Compound  Space group  Theory  ab-plane hole mass [m0]  Hole effective mass along the c axis [m0]
Ba3SrRe2O9  P6_3/m  r2SCAN  3.0  2.6